HSE predicts that ScGa2Al2N5 in R3m ((0001) biaxial strain, ε = +0.5%) (remark: without LO-TO splitting) has a highest optical phonon frequency at Γ of 812 cm-1.
CHGNet 0.3.0 (machine-learned potential) gives La2FeZnO6 in R-3 (remark: without LO-TO splitting) a highest optical phonon frequency at Γ of 531 cm-1.
PET-MAD-S 1.6 (machine-learned potential) gives CaCd2ZnS4 in R3m (remark: without LO-TO splitting) a highest optical phonon frequency at Γ of 344 cm-1.
r²SCAN predicts that CdIn2HfO6 in R3 (remark: without LO-TO splitting) has a highest optical phonon frequency at Γ of 650 cm-1.